| crystal | symmetry | system | theory | remark | result |
|---|---|---|---|---|---|
| initially bare Al(111), then modified (added F: 21.8 per nm²) | - | recoil ejection of AlF from the surface, kick along the outward normal to the group AlF as a whole with ligands that it shared with its neighbours, which has 3 Al-Al, 5 Al-F and 1 F-Al bonds to the surface and whose Al lies 1.01 Å below the highest atom, 0.83 nm² cell at 0 K, one trajectory after a recoil of 12.74 eV | r2SCAN molecular dynamics | - | gain in potential energy (at 7.55 fs) 2.22 eV; gain in potential energy (at 16.08 fs) 3.92 eV; gain in potential energy (at 25.89 fs) 5.29 eV; gain in potential energy (at 37.77 fs) 5.89 eV; gain in potential energy (at 51.24 fs) 6.14 eV; gain in potential energy (at 67.04 fs) 6.37 eV |
| a Si vacancy near the interface of SiO2 on 4H-SiC(1-100) | - | 0.2 Å into the 4H-SiC from interface 2, at a site bonded to 3 C + 1 O | DFT-HSE06 | one site in one model | net spin moment (charge state -3) 1 μB; shortest distance across the vacancy, C-C (charge state -3) 3.29 Å; largest Hirshfeld spin of one atom, on C (charge state -3) 0.54 μB |
| rupture of the Si-N bond of Si(OH)₃-N(SiH₃)₂ (cluster model of silicon nitride) in aqueous solution by H₂O₂ with its O-O bond kept | - | associative attack at 1 molar etchant, with 3 more water molecules included explicitly | LC-ωPBE-D3(BJ)/SMD//B3LYP-D4 | this method missed its lab check; the change with temperature is unreliable; ωB97M-V's Si-N barriers are far below those from measured etch rates | log10 of the Eyring rate per bond in s⁻¹ (80 °C, 1 mol/L of etchant) -4.1 |
| one Ti adatom on O/W(110) (θ_O = 0.5 ML, 2×1 order, O in threefold hollows) | - | reacted surface configurations included | r2SCAN+rVV10 | this method missed its lab check; it reacts with the surface, and a lower structure may well be missing | binding energy against the free atom (positive if bound) 5.08 eV |
| pristine molybdenum (110) substrate | - | C atom (in C2H6N; bonded to 3 H and N; one of 2 alike) of reacted W(NtBu)2(NMe2)2 (split into C10H24N3W (on Mo) and C2H6N (on Mo)), coverage 0.65 × 10¹⁴ cm⁻² | r2SCAN ΔSCF on r2SCAN+rVV10 geometries | not checked against measurements; other products may be lower | core-level C 1s binding-energy shift (relative to C bonded to 3 H and N in gaseous W(NtBu)2(NMe2)2, after adding the adsorbate-free surface's work function) -0.74 eV; initial-state part of the C 1s shift (relative to C bonded to 3 H and N in gaseous W(NtBu)2(NMe2)2, after adding the adsorbate-free surface's work function) 1.65 eV; final-state (screening) part of the C 1s shift (relative to C bonded to 3 H and N in gaseous W(NtBu)2(NMe2)2, after adding the adsorbate-free surface's work function) -2.39 eV |
| the aqueous cleavage of the Y-O bond of Y(OH)F(H2O)-OY(OH)2(H2O) (a cluster model of Y2O3) by H3PO4 | - | 3 further explicit waters, etchant at 1 mol/L, a path on which the metal first binds the new group | PBE0-D3(BJ)/SMD//B3LYP-D4 | this method missed its lab check; includes the metal's uptake of water; the metal may hold too few waters; forms with a further bridge, which can be much lower, were left out | Gibbs energy of the reactant complex relative to the separated reactants (25 °C) -134.3 kJ/mol; Gibbs energy of the first transition state relative to the separated reactants (Y-O forms, 25 °C) -122.6 kJ/mol; Gibbs energy of the first intermediate relative to the separated reactants (with the bond whole and a new group other than water on the metal, 25 °C) -157.2 kJ/mol |
| elementary step HfF₄(ads) + SiH₃(ads) → HfF₃(ads) + SiH₃F(ads) on Si-terminated HfSi(210) (b < c < a axis setting) | - | - | harmonic transition-state theory on r2SCAN+rVV10//rev-vdW-DF2 | the same calculation in rev-vdW-DF2 missed its lab check on barriers | log10 of the forward rate constant in s⁻¹ (200 °C, per site at unit coverages) 1.9; log10 of the forward rate constant in s⁻¹ (300 °C, per site at unit coverages) 3.8; log10 of the forward rate constant in s⁻¹ (400 °C, per site at unit coverages) 5.2; log10 of the backward rate constant in s⁻¹ (300 °C, per site at unit coverages) 10.3 |
| ligand redistribution MoF₅(g) + SiH₂I₂(g) → MoF₄I(g) + SiH₂FI(g) | - | - | ωB97M-V//ωB97X-D3(BJ) | not checked against measurements | activation enthalpy at 298 K (from separated reactants, doublet path) 10.3 kJ/mol |
| 4H-SiC | P63mc | Be on Si's site next to P on Si's site, 4H polytype, charge 0, spin 1/2, on the hexagonal site of Si and the quasi-cubic site of Si, about C1 symmetry, nucleus: Si with 4 C at 1.86 to 1.90 Å, 1.86 Å from the atom with the most spin, the 2nd highest in isotropic coupling's size of 3 such | DFT-HSE06 | - | net spin on the atom (in its Voronoi cell) 0.006 electrons; net s spin on the atom (in its PAW sphere) -0.003 electrons; net p spin on the atom (in its PAW sphere) -0.006 electrons; net d spin on the atom (in its PAW sphere) 0.010 electrons |
| Si(100)-(2×1):H (one H per dimer atom) | - | reaction Si-H* + InEt3 → Si-InEt2* + C2H6 (ligand exchange on a hydrogen-ended surface), in-plane supercell area of 1.18 nm² | r2SCAN+rVV10 | its k-points omit Γ, so the gap may be too wide | highest occupied level of the slab (before the step, relative to vacuum) -5.25 eV; lowest unoccupied level of the slab (before the step, relative to vacuum) -3.56 eV; highest occupied level of the slab (after the step, with any gaseous product gone, relative to vacuum) -4.95 eV |
| an extra La atom in amorphous Ti47N33O20 | - | relaxed from the largest voids, mean over sites | PBEsol on r2SCAN geometries | not checked against measurements; a learned potential made the glass; the glass settled further at some sites | solution energy (against bulk La) -1.44 eV |
| pristine (111) facet of Ni | - | ordered monolayer of the phosphonic acid C18H39O3P (R-PO(OH)2 → RPO3H* + ½ H2, R = octadecyl), 4.81 × 10¹⁴ molecules/cm², 1 per cell | r2SCAN+rVV10 on rev-vdW-DF2 geometries | not checked against measurements; uncertain by about 0.2 μB | change in the ferromagnetic slab's spin moment on coating 0.0 μB per molecule |
| wet-etch step in which aqueous F⁻ breaks the Hf-O bond of the HfO₂ cluster model Hf(OH)F₂-OHf(OH)₃ | - | 1 M etchant, 3 more waters treated explicitly, bond from the metal to the incoming group forms first | LC-ωPBE-D3(BJ)/SMD//B3LYP-D4 | this method missed its lab check; the metal has fewer neighbors than in many solids, so may react far more easily than its film; the metal may hold too few waters; ωB97M-V's barriers on metals are below measured ones; forms with a further bridge, which can be much lower, were left out | Gibbs energy barrier at 25 °C (largest rise from the reactants or any minimum reached first) 75.0 kJ/mol; log10 of the Eyring rate per bond in s⁻¹ (25 °C, 1 mol/L of etchant) -0.3 |
| the intermediate in the aqueous cleavage of the Si-O bond of Si(OH)3-OSi(CH3)3 (a cluster model of a silylated oxide or low-k film) by acid hydrolysis with H3O⁺ | - | 3 further explicit waters, etchant at 1 mol/L, associative path; at this point: adduct | ωB97M-V/SMD//B3LYP-D4 | - | Si-O Wiberg bond order (bond to the leaving group) 0.44; intrinsic atomic orbital charge on the central Si 1.89 e; intrinsic atomic orbital charge on the leaving O -0.82 e |
| clean copper (111) surface | - | reaction SiHMe3 → SiMe3* + H* (dissociative adsorption), A = 0.88 nm² per surface cell | rev-vdW-DF2//r2SCAN+rVV10 | r2SCAN+rVV10 missed its lab check on barriers | activation barrier (from the adsorbed state) 0.27 eV; transition-state energy (relative to the separated reactants) -0.24 eV; reverse barrier 0.44 eV; overall barrier (largest rise from any state to a later one) 0.27 eV |
| shorted MFM stack of RuAl(110)/o-Hf₀.₅Zr₀.₅O₂(001) (Pca21)/RuAl(110) | - | 8 cation planes thick, ordered alloy, CsCl-type RuAl strained to fit the film, abrupt single-domain model, polarization counted from cubic fluorite, with 1/2 O added for each outermost cation at its top interface | r2SCAN+rVV10 | not checked against measurements | difference between the polarities in the two interfaces' mean electron barrier (polarized up minus down) -0.05 eV; energy difference between the polarities (polarized up minus down) -0.24 J/m²; voltage on the top electrode that makes both polarities equally stable (to first order) 0.22 V |
| rearranged form of amorphous HfO2 with F, then modified (added HF: 6.7 per nm²) | - | recoil ejection of HfF5 from the surface, HfF₅ incl. shared ligands, outward surface-normal recoil of 12.83 eV (one trajectory), 2 Hf-F, 3 F-Hf surface bonds, Hf 1.62 Å below the top atom, 1.19 nm² cell, 0 K | r2SCAN molecular dynamics | may be off, as the trajectory didn't conserve energy well; a learned potential made the glass | kinetic energy of the HfF5 along the normal (at 148.3 fs) 6.15 eV; kinetic energy of the HfF5 along the normal (at 172.3 fs) 5.93 eV; kinetic energy of the HfF5 along the normal (at 197.8 fs) 5.74 eV; kinetic energy of the HfF5 along the normal (at 223.3 fs) 5.57 eV; kinetic energy of the HfF5 along the normal (at 248.8 fs) 5.39 eV; kinetic energy of the HfF5 along the normal (at 274.3 fs) 5.21 eV |
| a-In-Zn-O (cation ratio In:Zn = 1:2) | - | O atom (neighbours In at 2.08 Å (which has 5 O), In at 2.15 Å (6 O), In at 2.16 Å (6 O); 2.51 Å from the defect) at interstitial H (charge -1; as H on metal; nearest metals In at 1.9 Å, Zn at 2.0 Å, In at 2.2 Å, In at 3.2 Å and In at 3.2 Å) | r2SCAN ΔSCF | not checked against measurements; a learned potential made the glass; usually not the lowest form at this charge; without the cell's charged background, about 0.2 eV higher per unit of positive charge | core-level O 1s binding-energy shift (relative to its element's mean in the defect-free film) -1.07 eV |
| a-In–Ga–Zn–O with cation ratio In:Ga:Zn = 4:1:1 | - | Zn atom (bonded to 4 O; 2.43 Å from the defect) at interstitial H (charge +1; as a hydroxyl; nearest metals Zn at 2.4 Å, Ga at 2.5 Å, In at 2.6 Å, In at 2.8 Å and In at 2.9 Å) | DFT-r2SCAN | not checked against measurements; a learned potential made the glass; without the cell's charged background, about 0.2 eV higher per unit of positive charge; with the core hole its sign may differ | initial-state Zn 1s binding-energy shift (relative to its element's mean in the defect-free film) 0.22 eV; initial-state Zn 1s binding-energy shift (relative to the same atom without the defect) 0.27 eV |
| pristine titanium (0001) substrate | - | F atom (in C5HF4O2; bonded to C; one of 4 alike) of reacted hexafluoroacetylacetone (enol) (split into C5HF4O2 (on Ti), 2 × F (on Ti) and H (on Ti)), coverage 0.84 × 10¹⁴ cm⁻² | RPBE ΔSCF on r2SCAN+rVV10 geometries | its lab check passed, but had no case like this; other products may be lower | core-level F 1s binding energy (from the Fermi level, calibrated to one measured line) 687.88 eV |
| Zn4SeS3 | P-43m | Bi on Zn's site, an ordered alloy | DD-RSH-CAM | - | zero phonon line (hole capture at charge 0) 2.62 eV; relaxation energy (hole capture at charge 0) 0.67 eV; mean phonon energy (hole capture at charge 0) 21 meV; lower bound on the Huang Rhys factor (hole capture at charge 0) 31.7; classical barrier to nonradiative capture (hole capture at charge 0) 1.44 eV; emission peak if radiative (hole capture at charge 0) 1.96 eV |
| the reaction HI* → H* + I* on Ru(0001) precovered with 1.3 cod per nm² | - | 1.59 nm² cell, cod: 1,5-cyclooctadiene | optB88-vdW//rev-vdW-DF2 | not checked against measurements | reaction energy (each species adsorbed separately) -2.34 eV |
| wurtzite GaN | - | W replacing Ga (W_Ga), charge +1, spin 1, about C3v symmetry, nucleus: W with 4 N at 1.98 to 2.03 Å, part of the defect and with the most spin | DFT-HSE06 | - | net spin on the atom (in its Voronoi cell) 1.455 electrons; net s spin on the atom (in its PAW sphere) 0.098 electrons; net p spin on the atom (in its PAW sphere) 0.001 electrons; net d spin on the atom (in its PAW sphere) 1.363 electrons; net f spin on the atom (in its PAW sphere) -0.001 electrons |
| trigonal LiNbO₃ | - | Fe replacing Li (Fe_Li) | r2SCAN with HSE06 band edges | less sure for a partly filled d or f shell; a charge may not be stable; the host's gap is unsure; this method missed its lab check | transition level above valence band (+1/0) 4.28 eV; transition level below conduction band (+1/0) 0.75 eV; transition level above valence band (0/-1) 4.48 eV; transition level below conduction band (0/-1) 0.55 eV |